| compound | symmetry | case | method | result |
|---|---|---|---|---|
| double perovskite TaLa2LiO6 | - | positive charge carriers (holes) | r2SCAN + SOC | Seebeck coefficient α for a doping density of 1e+18/cm³ at 900 K 870 μV/K; Seebeck coefficient α for a doping density of 1e+19/cm³ at 900 K 672 μV/K; Seebeck coefficient α for a doping density of 1e+20/cm³ at 900 K 473 μV/K; Seebeck coefficient α for a doping density of 1e+21/cm³ at 900 K 275 μV/K |
| ordered Hf0.5Ti0.5N | P4/mmm, no. 123 | - | PBEsol + SOC | relative increase in electrical resistivity with temperature at 300 K 0.40 % per K; volume resistivity at 77 K 2.2 uOhm cm; lowest 8 nm nanowire resistivity among the three axes at 300 K 22 uOhm cm; electronic mean free path λ at T = 300 K weighted by contribution to the current 3.6 nm; τ_Drude (300 K) 4.1 fs; carrier thermal conductivity at 300 K according to the Wiedemann–Franz law 39 W/(m·K) |
| SrAl2SiO3N2 | P212121 | at 300 K | DFT (r2SCAN) | phonon frequency at which cumulative κ_lat reaches 50% of the total 72 cm⁻¹; phonon frequency at which cumulative κ_lat reaches 90% of the total 491 cm⁻¹ |
| MgBa2H6 | P-3m1, no. 164 | at 300 K | DFT (r2SCAN) | phonon frequency at which cumulative κ_lat reaches 50% of the total 57 cm⁻¹; phonon frequency at which cumulative κ_lat reaches 90% of the total 99 cm⁻¹ |